When RuZr₂Si₂ (Immm, #71) (+0.5% uniaxial strain parallel to [001]) is calculated with DFT-PBEsol, the density of states within about 0.2 eV of the Fermi level is 0.567 states/eV per atom, the energy relative to the unstrained cell is 0.362 meV/atom and the uniaxial stress, positive in tension is 1.407 GPa.
We ran DFT-PBEsol on SrPtCuZn (R3m) and found that its density of states within about 0.2 eV of the Fermi level is 0.387 states/eV per atom, its mean Fermi velocity is 6.125 10⁵ m/s, its shear modulus (Hill average) is 28.13 GPa, its Young's modulus (Hill average) is 73.69 GPa, its elastic constant C11 is 145.1 GPa and its elastic constant C12 is 67.09 GPa.
When HfK₂BaSe₃S (P1, #1) is calculated with BEEF-vdW, the electron effective mass is 1.01 electron masses.
When Ti₃S₂Te₄ (P3m1, #156) (under 6 GPa) is calculated with HISS, the calculated band gap is 0.00 eV.